Computed values

* Mn2Fe3Pt3Ni4 (Pm): r²SCAN (remark: doubtful: it includes the strain energy of another functional's geometry) E_mix (ref. Fe5Pt3Ni4 and Mn5Pt3Ni4, both Pm) 4.587 meV per atom